First-principles data

* trigonal Ga2 In1 N3 (P3m1, #156), (0001) plane strained biaxially by +2.4%: r2SCAN average volume per atom 13.3 A^3/atom
* ScCuSn (P63mc): PBEsol DOS near EF (about ±0.2 eV) 0.201 states/eV per atom
* orthorhombic Cd1 N1 Zr2 (Cmcm, #63): HISS DOS near EF (about ±0.2 eV) 0.315 states/eV per atom
* orthorhombic Al1 Ga5 P4 Sb2 (Pmm2, #25), (001) plane strained biaxially by -0.75%: MACE-MPA-0 (machine-learned potential) elastic strain energy 0.788 meV atom⁻¹, mean biaxial stress (tension positive) -0.721 GPa
* V2Mo2SSe7 (P3m1): HISS highest spin moment of any atom 1.292 Bohr magnetons
* orthorhombic Hg1 Pb3 Te4 (Cmmm, #65): r2SCAN formation energy from the elements -0.36 eV per atom
* monoclinic Bi1 In2 La1 S1 Te3 (Pm, #6): PBEsol (remark: doubtful: the cell and its end members may not have kept one structure) mixing enthalpy with respect to P2/m LaIn₂BiTe₄ and P2/m LaIn₂BiS₄ 25.66 meV atom⁻¹
* rhombohedral Bi1 Lu1 O3 (R3c, #161): PBEsol (remark: doubtful) lattice contribution to the c-axis thermal conductivity at 300 K 3.457 W/mK